Calculated properties

the gas-phase dissociative electron attachment e⁻ + MoCl2(OEt) → MoCl(OEt) + Cl⁻ | r²SCAN-D4//ωB97X-D3(BJ) (remark: not checked against measurements) | thermochemical threshold energy at 0 K: 0.72 eV
SiO₂ with an amorphous structure, one Cl2 molecule, at rest in the deepest energy well of a single cell, centered 3.02 Å from the closest atom of the undisturbed matrix, with a closest contact of 2.52 Å between Cl and O | r²SCAN+rVV10 (remark: a learned potential made the glass) | harmonic wavenumber of the guest with the glass held still (highest mode): 540 cm-1 | harmonic wavenumber of the guest with the glass held still (2nd highest mode): 150 cm-1 | harmonic wavenumber of the guest with the glass held still (3rd highest mode): 120 cm-1 | harmonic wavenumber of the guest with the glass held still (4th highest mode): 110 cm-1 | harmonic wavenumber of the guest with the glass held still (5th highest mode): 100 cm-1 | harmonic wavenumber of the guest with the glass held still (6th highest mode): 80 cm-1
cobalt (Co) (space group P6₃/mmc), randomly distributed C interstitials, defect-to-lattice-site ratio 3.1:100, initial spin moments aligned parallel | PBEsol | typical distance from C to the nearest C: 4.19 Å | typical distance from C to the nearest Co: 1.83 Å | typical distance from Co to the nearest Co: 2.41 Å
amorphous phase of InGaZnO₄ (270 K/ps quench), In atom (bonded to 6 O at 2.08 to 2.62 Å), quenched structure 2, no defects | r2SCAN (remark: such values missed their lab check, which had only other elements; a learned potential made the glass) | quadrupole coupling C_Q of ¹¹⁵In: -270 MHz | field-gradient asymmetry η: 0.33
gas-phase dissociative electron attachment e⁻ + GaMe2(CH2Ph) → GaMe2⁻ + CH2Ph | B2GP-PLYP-D3(BJ)//ωB97X-D3(BJ) (remark: not checked against measurements; spin-contaminated) | thermochemical threshold energy at 0 K: 1.97 eV
w-aluminum nitride, interstitial chlorine (Clᵢ), μi = μi(pure element) for every species | HSE06 (remark: a lower state may be missing; not converged with the cell's size; not checked against measurements) | formation energy with Fermi level in mid gap: 7.08 eV | most stable charge with Fermi level in mid gap: 1 e | formation energy with Fermi level at valence band top (charge +1): 4.28 eV | formation energy with Fermi level at valence band top (charge -1): 10.44 eV
dissociation of surface-bound cyclo[CH₂CH₂CH₂CH₂CH₂] into cyclo[CH₂CH₂CH₂CH₂CH]* and H* on CoSi₂(111) terminated by Si | harmonic transition-state theory on rev-vdW-DF2 (remark: this method missed its lab check on barriers) | log10 of the forward rate constant in s⁻¹ (200 °C): 1.9 | log10 of the forward rate constant in s⁻¹ (300 °C): 3.6 | log10 of the forward rate constant in s⁻¹ (400 °C): 4.8 | log10 of the backward rate constant in s⁻¹ (300 °C, per site at unit coverages): 2.8 | log10 of the reaction probability per collision from the gas (300 °C): -8.9
sphalerite-type GaN with Mg and Hf occupying 12.5% and 12.5% of the cation sublattice, respectively, fully relaxed, single Ga₃₆Mg₆Hf₆N₄₈ SQS | r2SCAN (remark: not checked against measurements) | energy relative to the wurtzite phase: 16.0 meV per formula unit
Σ11(332)[11̄0] symmetric tilt GB in fcc Ag | LAK + Landauer transport (remark: the same calculation in r2SCAN missed its lab check) | specific resistance: 0.162 fΩ m² | mean electron reflection probability: 12.4 % | Landauer conductance per area: 0.7636 ×10¹⁵ S/m²
Si dangling bond (backed by three N) near the interface of SiO2 on Si3N4, within non-crystalline Si₃N₄, 2.0 Å from interface no. 1 | r2SCAN (remark: one site in one model; the same calculation in HSE06 missed its lab check) | effective correlation energy U (charge 0): 1.79 eV
gas-phase dissociation tBuSH⁺ → StBu + H⁺, parent molecule: tert-butanethiol | ωB97M-V//ωB97X-D3(BJ) (remark: not checked against measurements) | dissociation energy at 0 K: 8.26 eV
gaseous TaF5(PMe3)⁺, doublet, in loosely held pieces, cation of: pentafluoro(trimethylphosphine)tantalum | ωB97X-D3(BJ) | Hirshfeld charge on the Ta atom: 1.06 e | least positive Hirshfeld charge on one F atom: -0.24 e | most positive Hirshfeld charge on one F atom: -0.17 e | Hirshfeld spin population on the Ta atom: 0.00 | Hirshfeld spin population on each F atom: 0.00
the gas-phase dissociative ionization e⁻ + In(CH2Ph)Cl2 → InCl2 + CH2Ph⁺ + 2 e⁻ | B2GP-PLYP-D3(BJ)//ωB97X-D3(BJ) (remark: not checked against measurements) | thermochemical threshold energy at 0 K: 9.31 eV
Hf₀.₅Zr₀.₅O₂:(La,F) in the polar Pca2₁ phase, 3.12% cation-site La and 1.56% anion-site F, fully relaxed, one Zr₁₆Hf₁₅LaO₆₃F special quasirandom structure (SQS), single-domain, x_1 along the long axis and x_3 along P, with P referenced to fluorite | LDA (remark: not checked against measurements) | elastic constant C44: 89 GPa | elastic constant C55: 92 GPa | elastic constant C66: 129 GPa
the gas-phase reaction Se(SiMe3)2 + H2O → Se(SiMe3)(OH) + SiHMe3 | CCSD(T)//PBE0-D3(BJ) (remark: not checked against measurements) | reaction enthalpy at 298 K: 199.3 kJ/mol
rutile TiO2 (space group P42/mnm), Hf on Ti's site | DD-RSH-CAM (remark: this charge state isn't settled) | distance from the Hf atom to its nearest neighbour, O (charge +2): 1.95 Å | displacement of the Hf atom from the lattice site (charge +2): 0.37 Å | distance from the Hf atom to its nearest neighbour, O (charge 0): 2.06 Å | displacement of the Hf atom from the lattice site (charge 0): 0.00 Å